According to ωB97M(2) with measured sublimation enthalpies and rev-vdW-DF2's formation energy of the solid, the reaction Al(C2H5)3(g) + NiCp(NO)(g) → NiAl(s) + 5 C2H4(g) + CO(g) + 1/2 N2(g) (remark: the same calculation in ωB97M-V missed its lab check) has a reaction enthalpy at 298 K of 0.10 eV. According to r2SCAN + Landauer transport, the Ni-decorated bcc Mo Σ11(332)[1-10] symmetric tilt GB (substitutional at Mo site, 1.07 solute atoms/nm²) (remark: this method missed its lab check on pure metals' clean boundaries; may not be converged) has a specific resistance added to the clean boundary's of -0.077 fΩ m², a specific resistance of 0.837 fΩ m², a mean electron reflection probability of 50.2 % and a Landauer conductance per area of 0.5995 ×10¹⁵ S/m². According to harmonic transition-state theory on RPBE//rev-vdW-DF2, the reaction SiH4* + Cl* → SiH3* + HCl* on Si-terminated PtSi(011) (axes b < a < c) precovered with 6.3 Cl per nm² (lateral cell area: 1.58 nm²) (remark: the surface itself rearranges; only an estimate, as no saddle converged) has a log10 of the backward rate constant in s⁻¹ (300 °C, per site at unit coverages) of -1.4. At the DFT (r2SCAN) level, boron monoarsenide in F-43m, #216 (fully relaxed (111)[1-10] shear deformation) shows a strain energy (at 1.4% shear strain) of 1.0 meV/atom, a strain energy (at 3.5% shear strain) of 6.4 meV/atom, a strain energy (at 7% shear strain) of 25.5 meV/atom, a strain energy (at 10.5% shear strain) of 56.7 meV/atom, a strain energy (at 14% shear strain) of 99.0 meV/atom and a strain energy (at 17.5% shear strain) of 150.3 meV/atom. According to harmonic transition-state theory on optB88-vdW//rev-vdW-DF2, splitting of chemisorbed Ir(CH2CHCHCH) into a iridium adatom and adsorbed CH2CHCHCH on Ir(100) (remark: the same calculation in rev-vdW-DF2 missed its lab check on barriers) has a log10 of the forward rate constant in s⁻¹ (200 °C) of 5.7, a log10 of the forward rate constant in s⁻¹ (300 °C) of 7.0, a log10 of the forward rate constant in s⁻¹ (400 °C) of 7.9 and a log10 of the backward rate constant in s⁻¹ (300 °C, per site at unit coverages) of 5.2. At the HSE06 on r2SCAN geometries level, Si-site Mg at the Si-core Frank partial dislocation of vacancy character in carborundum in P6_3mc, #186 (polytype 4H, Burgers vector b = 1/4[0001], line sense ⟨11-20⟩, fault lying in (0001), best core structure located, defects 12.3 Å apart along the core) (remark: not checked against measurements) shows a most stable charge state (at the core, Fermi level at mid-gap) of 0.00 e, a most stable charge state (in the bulk, Fermi level at mid-gap) of -2 e, a transition level above the bulk valence band (+2/+1, at the core) of 0.75 eV, a transition level above the bulk valence band (+1/0, at the core) of 0.97 eV, a transition level above the bulk valence band (0/-1, at the core) of 1.71 eV and a transition level above the bulk valence band (-1/-2, at the core) of 2.17 eV. At the ωB97X-D3(BJ) level, the reactant complex of the gas-phase oxidative addition Ru(CH3)Cp(CO) + H2O → RuH(CH3)Cp(OH)(CO) (singlet state) shows an entropy at 298 K and 1 bar relative to the separated reactants of -146.7 J/(mol K) and a total Hirshfeld charge on the first reactant's atoms of -0.17 e. At the r2SCAN+rVV10 level, the band of the symmetric Ge-H stretch of GeH3 bonded to Ge (one mode per cell) at the reacting site after the step Ge2H6(g) → Ge2H5* + H* (at the two atoms of one dimer (bare Si and bare Ge)) on otherwise H-covered Si(001)-2×1 (2.4 nm² cell) (remark: the product may have lower forms) shows a mean length of the stretching bonds of 1.530 Å and a Cartesian force constant between the bond's two atoms (along the bond) of 15.6 eV/Å².